formula; symmetry; case; theory; remark; result
amorphous Al2O3 with an amorphous ZrO2 overlayer; -; "O atom (bonded to 4 Zr at 2.11 to 2.36 Å; 2.2 Å from the defect's centre; 5.9 Å into the amorphous ZrO2 from the interface) at an O vacancy (charge +1; spin moment 1 μB; 5.6 Å into the amorphous ZrO2 from the interface) in a stack"; r2SCAN ΔSCF on HSE06 geometries; "atoms' shifts narrowly missed their lab check; one small model of the interface; the mean of any spin-split line; includes a wider rearrangement of the stack"; change in the same atom's O 1s binding energy on introducing the defect 0.11 eV
H/WSi2(112) (tetragonal, Si termination, O precoverage 12.9 nm⁻²); -; slab cell with a surface area of 1.24 nm²; RPBE//rev-vdW-DF2; "the same calculation in rev-vdW-DF2 missed its lab check on clean surfaces; the surface itself rearranges; may include a further rebuilding of the surface"; "H2(g)-referenced formation energy -0.31 eV; adsorption energy difference from the bare surface (positive if weaker) 0.21 eV"
α-cristobalite SiO2(101) with 4.9 single silanols per nm²; -; "N atom (in ClH3NSi; bonded to 2 H and Si; accepting an H bond from O, donating an H bond to O) of the adsorbed product of the step O-SiHCl2* + NH3 → O-SiHCl(NH2)* + HCl (earlier: SiHCl3 binds at O-H and loses Cl as HCl), coverage 0.61 per nm²"; PBEsol ΔSCF on r2SCAN+rVV10 geometries; "not checked against measurements; the product may have lower forms"; N 1s XPS peak shift in binding energy, referenced to N with 3 bonded H neighbours in NH3 vapour -0.53 eV
zircon-type hafnium silicate; -; Fe interstitial, ground-state configuration along the migration path; DFT (PBEsol); "the supercell may bias an open shell's anisotropy; not checked against measurements"; "lowest eigenvalue of the elastic dipole tensor in charge state +3, with the Fermi level at the VBM (positive for lattice expansion) 12.5 eV; middle eigenvalue of the elastic dipole tensor, charge state +3, E_F at the valence band maximum (positive for lattice expansion) 12.8 eV; most positive principal value of the elastic dipole tensor for charge state +3, Fermi level pinned at the VBM (positive for an expansive defect) 21.6 eV"
bare Ru(0001) surface; -; "surface Ru atom (bonded to 9 Ru, and to Ta of the adsorbate; level with the adsorbate-free surface's top heavy atom) beside intact adsorbed Ta(NtBu)(NEt2)3, adsorbate coverage of 0.63 per nm²"; RPBE ΔSCF on r2SCAN+rVV10 geometries; its lab check passed, but had no case like this; "Ru 3d5/2 binding energy (referenced to the Fermi level, calibrated to one measured line) 279.61 eV; Ru 3d5/2 binding energy shift relative to the substrate peak -0.39 eV"
Si-Si bond oxidation of SiH3-SiH3 (silicon cluster model) by H2O2 in aqueous solution; -; 6 more waters included explicitly, 1 mol dm⁻³ etchant, oxidation proceeds stepwise; PBE0-D3(BJ)/SMD//B3LYP-D4; this method missed its lab check; "free energy of activation ΔG_act (25 °C, max. rise from reactants or any prior minimum) 111.9 kJ mol⁻¹; lg(k/s⁻¹) per bond from Eyring theory at 25 °C and c(etchant) = 1 mol/L -6.8"
gaseous AlMe2(CF3); -; name: dimethyl(trifluoromethyl)aluminium; binary-encounter-Bethe (BEB) theory on G0W0 levels//ωB97X-D3(BJ); not checked against measurements; electron energy at the peak of the ionisation cross section 86 eV
adsorbed PtF4 on Pt(111); -; -; RPBE//rev-vdW-DF2; the same calculation in rev-vdW-DF2 missed its lab check on binding energies; "adsorption free energy in the harmonic approximation at 200 °C and 10 Pa -0.18 eV; adsorption free energy in the harmonic approximation at 300 °C and 10 Pa 0.08 eV; adsorption free energy in the harmonic approximation at 400 °C and 10 Pa 0.33 eV"
monolayer MoTe2 with an adsorbed Ta_2 cluster; -; most stable configuration found, no reaction with the surface; DFT (PBEsol); "the same calculation in r2SCAN+rVV10 missed its lab check; rests on an intact structure that is metastable against reacting with the surface; a cluster changed between flat and heaped in this method; the heaped form may be barely stable, or a saddle"; "E_b/n relative to isolated adatoms (positive = attractive) 1.55 eV; detachment energy of one atom to an isolated adatom 3.10 eV"
silicon carbide (SiC); P6_3mc; Cr_Si at a 90° Si-core Shockley partial on the (0001) basal plane, 4H polytype, Burgers vector 1/3⟨1-100⟩, line along ⟨11-20⟩, glide plane (0001), core structure: glide set, with the double-period reconstruction, one defect per 12.3 Å of line; DFT (r2SCAN); -; "nearest-neighbor distance of Cr in bulk, q = 0 1.95 angstrom; Löwdin atomic charge on Cr in the bulk (q = 0) 1.12 e; Hirshfeld μ(Cr), bulk site, charge state 0 1.94 μB; relaxation volume Ω_rel in the bulk for charge state 0 3.0 Å3"
zincblende SiGe; -; Si-site Fe, an ordered alloy, charge 0, spin 2, about C3v symmetry, nucleus: Si with 4 Ge at 2.40 to 2.42 Å, 3.88 Å from the atom with the most spin, mean of 3 alike; DD-PBE0 on HSE06 geometries; the isotropic part lacks core polarization; "isotropic part of the ²⁹Si hyperfine tensor -3.27 MHz; ²⁹Si dipolar hyperfine coupling T (A∥ = a_iso + 2T) -0.24 MHz"
surface reaction CH3_ads → CH2_ads + H_ads on CoSi2(110), Co/Si termination; -; -; r2SCAN+rVV10//rev-vdW-DF2; the same calculation in rev-vdW-DF2 missed its lab check; transition-state energy relative to the adsorbed reactant 0.55 eV